Formula  Symmetry  System  Functional  Remark  Result
Rb2NaRhF6  Fm-3m  on the lattice of K2NaRhF6  SCAN  doubtful  hole mass (harmonic mean over directions) 6.644 m_e
ZrSiC2  R3m  -  PBEsol+SOC  -  hole mass (harmonic mean over directions) 0.723 m_e
Al4NAs3  I-42m  -  DFT (PBEsol)  doubtful  hole mass (harmonic mean over directions) 0.567 m_e
cristobalite-type BO4P  I-4  +1.5% biaxial strain in the (001) plane  optB86b-vdW  doubtful  hole mass (harmonic mean over directions) 2.843 m_e
rutile SnO2  P42/mnm  at 3 GPa  PBE+SOC  -  hole mass (harmonic mean over directions) 1.400 m_e
Al2AsSb  P-4m2  -  DFT (r2SCAN)  -  hole mass (harmonic mean over directions) 0.224 m_e
Sr3Ga3SiGe2H3  R3  -  DFT (PBE)  -  hole mass (harmonic mean over directions) 0.268 m_e; energy of mixing from SrGaGeH and SrGaSiH in the P3m1 structure -0.104 meV/atom
fluorite-type F2Hg  -  at 6 GPa  DFT (r2SCAN)  -  hole mass (harmonic mean over directions) 2.278 m_e